* dreyerite (VBiO4), W substituting for vanadium (W_V), x_W = 25%: r²SCAN net μ_spin per cell 1 μ_B, maximum local spin moment 0.339 μ_B
* SrSiV2O8 [P-3], (10-10) surface, 9.2 Å film: WC CBM depth below vacuum 5.55 eV